Simulation summary

Compound  Symmetry  System  Method  Remark  Result
Mo4N3  Imm2  O substituting for N (site 2 of 2), 16.7% O  r²SCAN+D3(BJ)  -  density of electronic states g(E) within roughly 0.4 eV on either side of the Fermi level 0.408 states/eV per atom
In2Ga2AlAs5  No. 119  -  PET-OMAD-S (machine-learned potential)  -  lowest q = 0 optical phonon frequency ν_opt (minus sign if imaginary) 43.78 cm⁻¹
K2N2Cl  No. 12  -  r²SCAN  -  formation energy per atom -0.98 eV atom⁻¹
Hf3Zr3FeBi2  No. 157  substitutional titanium on the zirconium site (Ti_Zr), site fraction 1/9  HSE  -  energy of substitution 0.13 eV
Ti4Zn  I4/mmm  Nb substituting for Ti (next to 12 Ti), 1 in 20  r²SCAN  -  density of electronic states g(E) within roughly 0.4 eV on either side of the Fermi level 1.139 states/eV per atom
MoCrC2  No. 194  -  SevenNet-0 (machine-learned potential)  -  elastic stiffness constant C44 111.4 GPa; ν_VRH 0.346
Ag2CuPS4  No. 82  substitutional germanium on the phosphorus site (Ge_P), site fraction 1/4  HSE  doubtful: it includes the strain energy of another functional's geometry  energy of substitution 0.69 eV
SrCrF4  No. 140  substitutional oxygen on the fluorine site (O_F), site fraction 1/16  GGA-PBEsol  -  total spin moment per cell 15 μB; largest local spin magnetic moment μ_spin 3.151 μB